When gaseous InBr3 (name: indium tribromide) is calculated with ωB97M-V//ωB97X-D3(BJ), the E(cation, optimized) − E(cation, neutral geometry) is -0.76 eV and the anion relaxation energy (E_relaxed − E_neutral geometry) is -1.21 eV.

We ran HISS on O at an interstitial site in low-density amorphous InGaZnO4, ρ = 5.24 g cm⁻³ (site that forms a peroxide in charge state 0, with O–In bond lengths of 2.15 and 2.43 Å for one O and 2.15 and 2.23 Å for the other, E_F at the CBM, referenced to ½O2) (remark: a learned potential made the glass; not checked against measurements, and a related check on crystals missed; one site in one model) and found that its E^f (q = 0) is 0.79 eV.

When a neutral Ga atom on Si's site in 2×1 reconstruction of the clean Si(001) surface (surface cell area 2.36 nm²) is calculated with RPBE//r²SCAN+rVV10 (remark: r2SCAN+rVV10 missed its lab check; includes a rearrangement of the surface; may include the trapping of the dopant's carrier), the E_seg(9→4), site below a dimer row, negative = favourable is -0.22 eV.

We ran ωB97M-V//r²SCAN+rVV10 on CF3COOH bound to hydroxylated monoclinic HfO2(-111), areal OH densities: terminal 2.3/nm², bridging 2.3/nm² (non-dissociative adsorption, θ = 0.76 nm⁻²) (remark: not checked against measurements; at best metastable, as a reacted form is lower in r2SCAN+rVV10; a bond of the surface opens) and found that its E_ads (negative for stable adsorption) is -1.98 eV.

We ran PBE0-D3(BJ)//ωB97X-D3(BJ) on gaseous Hf(MeCp)2 (name: bis(methylcyclopentadienyl)hafnium) (remark: not checked against measurements; a ground state's spin is unsure) and found that its IE_v is 5.32 eV, its adiabatic ionization energy is 5.12 eV and its vertical electron affinity EA_v is 0.24 eV.

When Rb2Zn5Sb4 (Cmcm) (r²SCAN geometry, b < a < c setting) is calculated with r²SCAN + Boltzmann transport with a constant relaxation time (remark: this method missed its lab check on Hall coefficients for a constant mean free path; without dispersion, so weakly bound layers or chains may lie too far apart; its Fermi surface is small, so slight doping could change this greatly; it has a gap, or nearly one, in some functional, so may be no metal; a component's sign depends on the scattering that is assumed; so anisotropic that a polycrystal's value can lie far from the mean), the ordinary Hall effect (OHE) coefficient in a weak a-axis magnetic field at 295 K (negative for electrons) is -1650 ×10⁻¹⁰ m³/C, the ordinary low-field Hall coefficient R_H for B ∥ b at 295 K (negative for electrons) is -1210 ×10⁻¹⁰ m³/C, the low-field ordinary R_H (295 K, H ∥ c) is -1060 ×10⁻¹⁰ m³/C and the direction-averaged ordinary low-field Hall coefficient R_H at 295 K (negative for electrons) is -1310 ×10⁻¹⁰ m³/C.

We ran transition-state theory on r²SCAN-D4//PBE0-D3(BJ) on the gas-phase reaction SiH3(NsBu2) + NH3 → SiH2(NH2)(NsBu2) + H2 (remark: not checked against measurements; the barrier from the reactants' complex may be much higher) and found that its log10 of the effective first-order rate constant in s⁻¹ for 100 Pa of coreactant at 200 °C is -13.6, its log10 of the effective first-order rate constant in s⁻¹ for 100 Pa of coreactant at 300 °C is -11.0 and its log10 of the effective first-order rate constant in s⁻¹ for 100 Pa of coreactant at 400 °C is -9.1.

We ran B3LYP-D4/C-PCM on the aqueous cleavage of the Ge-O bond of Ge(OH)3-OSiH3 (a cluster model of SiGe's oxide) by NH2OH (by its O) (3 added explicit waters, c(etchant) = 1 mol/L, along the associative path) (remark: this method missed its lab check) and found that its Gibbs energy change at 25 °C on going from the structure at the foot of the ωB97M-V barrier to the one at its top is 60.0 kJ mol⁻¹.

We ran ωB97X-D3(BJ) on the ligand-exchange reaction Cu(acac)2(g) + AlH3(g) → CuH(acac)(g) + AlH2(acac)(g) (acac: acetylacetonate) and found that its entropy of reaction at 298 K and 1 bar is 31.9 J/(mol K) and its ZPE contribution to the enthalpy of reaction is 7.8 kJ mol⁻¹.

We ran r²SCAN+rVV10 on the reaction O-H* + O-SiH2Cl* → (O)2SiH2* + HCl (later ligand exchange; following O-H* + SiH2Cl2 → O-SiH2Cl* + HCl; the grafted Si is bonded to one O of the surface) on Si(100)-(2×1):OH,H with one OH and one H per dimer and the OH groups aligned along one side of the row (surface cell area 1.18 nm²) (remark: not checked against measurements) and found that its reaction energy ΔE_r to the isolated products is 0.54 eV, its reaction energy to the adsorbed products, before desorption is 0.27 eV and its E_des of the gaseous product is 0.28 eV.

We ran r2SCAN meta-GGA on interstitial H at the coincidence interface of tetragonal MoSi2(110) with Ti-terminated TiN(111) (site of lowest segregation energy, one solute atom per 0.71 nm², near-coincidence match of 4:9 surface cells, in-plane rotation 0.1°, misfit accommodated by straining TiN 0.9% and 0.6%) (remark: an idealized interface, with no sites tried inside the TiN) and found that its closest H-Mo separation at the solute atom is 1.81 Å, its closest H-Ti separation at the solute atom is 1.90 Å, its closest H-N separation at the solute atom is 2.50 Å, its H solute charge from Bader analysis is -0.61 e and its atomic volume of the H solute (Voronoi) is 8.9 Å3.

We ran CCSD(T) with measured sublimation enthalpies on the reaction 4/3 AlH3(N(CH3)3)(g) + MoCl4(g) → Mo(s) + 4/3 AlCl3(g) + 4/3 N(CH3)3(g) + 2 H2(g) and found that its reaction enthalpy at 298 K is -4.66 eV.